Relaxed structures from a DFT study of the aqueous cleavage of the Si-O bond of Si(SiH3)3-OH (a cluster model of silicon) by water (helped by H3PO4); 3 further explicit waters

They can include metastable forms and fragments. Learned potentials proposed many of the starting structures.

The reactants' complex (21 H, 9 O, 1 P and 4 Si atoms, singlet), relaxed in B3LYP-D4 in a continuum of water:
35
pbc="F F F"
Si 0.68 1.925 -2.22
Si -1.355 1.215 -1.29
Si -1.84 -0.991 -1.968
Si -3.096 2.624 -2.015
O -1.208 1.317 0.384
O -3.079 0.3 1.933
O 1.301 -1.785 3.195
P 0.169 -1.29 2.24
O 0.607 0.181 1.844
O -1.158 -1.373 2.903
O 0.175 -2.141 0.923
O 2.085 -1.778 -0.772
O 3.174 0.27 0.68
O 3.727 -1.816 2.347
H 1.09 3.24 -1.659
H 1.763 0.94 -1.97
H 0.498 2.066 -3.689
H -0.617 -1.825 -2.093
H -2.51 -0.953 -3.297
H -2.762 -1.635 -0.995
H -4.398 2.196 -1.436
H -2.846 4.033 -1.611
H -3.198 2.565 -3.498
H -1.993 0.998 0.926
H -3.734 -0.212 1.434
H -2.465 -0.372 2.324
H 2.26 -1.827 2.833
H -0.055 0.661 1.242
H 0.938 -1.99 0.257
H 1.698 -1.492 -1.614
H 2.569 -0.991 -0.428
H 3.616 1.104 0.459
H 2.322 0.501 1.105
H 3.92 -2.602 1.811
H 3.724 -1.06 1.713

The products' complex (21 H, 9 O, 1 P and 4 Si atoms, singlet), relaxed in B3LYP-D4 in a continuum of water:
35
pbc="F F F"
Si 0.967 -2.854 0.339
Si -0.287 -1.786 -1.334
Si -0.348 -3.126 -3.268
Si -2.496 -1.432 -0.588
O 1.349 3.074 3.379
O 0.478 -0.328 -1.678
O -0.583 3.156 -1.162
P -0.097 2.588 0.121
O -1.254 1.823 0.853
O 1.107 1.57 -0.033
O 0.465 3.711 1.05
O -0.646 0.214 2.776
O 2.041 0.605 2.45
O -0.707 1.411 -3.252
H 2.4 -2.949 -0.048
H 0.429 -4.229 0.523
H 0.868 -2.131 1.632
H -0.987 -4.43 -2.948
H -1.135 -2.467 -4.345
H 1.025 -3.382 -3.783
H -2.551 -1.085 0.856
H -3.133 -0.337 -1.366
H -3.284 -2.678 -0.794
H 0.636 2.975 4.029
H 1.949 0.838 1.503
H 0.046 0.267 -2.365
H 0.784 3.45 1.989
H -1.004 1.189 1.616
H 0.903 0.78 -0.638
H -0.938 -0.679 2.534
H 0.339 0.178 2.759
H 1.688 2.161 3.219
H 2.822 0.036 2.526
H -0.688 2.128 -2.568
H -0.159 1.736 -3.983
